When a (11-20)-cut slab of Ba1 Pt1 Si1 Sr1 (≈11-Å-thick layer with the outermost Ba substituted by La, indices in the ordered crystal's lattice basis) is calculated with HSE06, the electronic DOS in a window of about ±0.2 eV centered on the Fermi energy is 0.583 states/eV per atom.
When Sn1 Ti2 (space group P6_3/mmc, no. 194) is calculated with r2SCAN-L (remark: doubtful), the electronic DOS in a window of about ±0.2 eV centered on the Fermi energy is 0.522 states/eV per atom.
We ran PBEsol on the (010) surface of TeSe (space group P212121) (9.9 Å film) and found that its electronic DOS in a window of about ±0.2 eV centered on the Fermi energy is 0.296 states/eV per atom.
We ran HSE06 on Au1 Mg2 Sr1 (space group Cmcm, no. 63) and found that its electronic DOS in a window of about ±0.2 eV centered on the Fermi energy is 0.458 states/eV per atom.
We ran BEEF-vdW on the (100) facet of Cu1 Mo1 Rh2 (space group I4/mmm, no. 139) (film 5.8 angstroms in thickness) and found that its electronic DOS in a window of about ±0.2 eV centered on the Fermi energy is 1.170 states/eV per atom.
We ran HSE06 on the (110) facet of Al3 Nb1 Ni2 (space group P4/mmm, no. 123) (film 4.0 angstroms in thickness) and found that its electronic DOS in a window of about ±0.2 eV centered on the Fermi energy is 0.306 states/eV per atom.
When the (110) facet of Au1 Mg4 Pd5 (space group P4/mmm, no. 123) (film 9.1 angstroms in thickness) is calculated with HSE03 (remark: doubtful), the electronic DOS in a window of about ±0.2 eV centered on the Fermi energy is 0.333 states/eV per atom.
We ran rev-vdW-DF2 on the (100) facet of In1 Sn1 Sr2 (space group P2_1/m, no. 11) (film 6.2 angstroms in thickness) and found that its electronic DOS in a window of about ±0.2 eV centered on the Fermi energy is 0.598 states/eV per atom.